Calculated properties

Formula & Case & Functional & Remark & Result \\
\hline
gaseous S(NEtMe)2 & name: bis(ethylmethylamido)sulfur & ωB97M-V//ωB97X-D3(BJ) & - & N 2p share of the orbital emptied by vertical ionization 76 %; H 1s share of the orbital emptied by vertical ionization 15 %; C 2p share of the orbital emptied by vertical ionization 5 %; root-mean-square radius of the orbital emptied by vertical ionization 2.1 Å \\
gaseous NiH(iPr-amd) & name: (N,N'-diisopropylacetamidinato)hydridonickel & ωB97M-V//ωB97X-D3(BJ) & spin-contaminated & N 2p share of the orbital emptied by vertical ionization 85 %; C 2p share of the orbital emptied by vertical ionization 7 %; root-mean-square radius of the orbital emptied by vertical ionization 1.9 Å \\